{"compound": "(11-20)-oriented NbCrC2 surface", "space_group": "P-6m2", "system": "8.7 Å film", "method": "MACE-MPA-0 (machine-learned potential)", "γ_surf [J m-2]": 2.14}
{"compound": "(11-20)-oriented ferroelectric lithium tantalate surface", "space_group": "R3c", "system": "10.4 Å film", "method": "DFT (LDA)", "remark": "doubtful: it includes the strain energy of another functional's geometry", "γ_surf [J m-2]": 1.57}
{"compound": "WC-type NbN", "space_group": "P-6m2", "system": "(11-20) surface, 8.9 Å film", "method": "DFT-PBEsol", "γ_surf [J m-2]": 3.21}
{"compound": "RhGe", "space_group": "Pnma", "system": "(001) surface, 6.5 Å film", "method": "DFT-PBEsol", "γ_surf [J m-2]": 1.81}
{"compound": "wurtzite AlP", "space_group": "P63mc", "system": "(10-10) surface, 6.7 Å film", "method": "DFT-PBEsol", "γ_surf [J m-2]": 0.86}
{"compound": "(11-20)-oriented CuPt-type AlInP2 surface", "system": "6.1 Å film", "method": "PET-OMAD-S (machine-learned potential)", "γ_surf [J m-2]": 0.85}
{"compound": "AgPb", "space_group": "Pm-3m", "system": "(110) surface, 15.5 Å film", "method": "revPBE", "remark": "doubtful: it includes the strain energy of another functional's geometry", "γ_surf [J m-2]": 0.33}
{"compound": "MnCoAl2", "space_group": "P4/mmm", "system": "(110) surface, 4.0 Å film", "method": "SevenNet-l3i5 (machine-learned potential)", "γ_surf [J m-2]": 1.88}